First-principles data

With r²SCAN+rVV10, we obtain for C10H10O3 (P-1) a distance to the next valence band of 0.00 eV.
Calculations on Cs2AgYCl6 (Fm-3m) with r²SCAN+rVV10 yield a distance to the next valence band of 0.00 eV.